Simulation summary

Calculations on CaPtZn [Pnma] with r2SCAN meta-GGA yield a volume of 20 Å³/atom.